When Ba2Pd4PAs3 in P4mm (+1% biaxial strain in the (110) plane) is calculated with DFT (PBE) (remark: doubtful), the mean density of states in a window of roughly ±0.2 eV centred on E$_{F}$ is 0.415 states/eV per atom and the E(ε) − E(0) is 0.777 meV atom⁻¹.

When Hf2Ta3N5 in R-3m (on the lattice of Hf2W3N5) is calculated with DFT (PBEsol), the mean density of states in a window of roughly ±0.2 eV centred on E$_{F}$ is 0.359 states/eV per atom.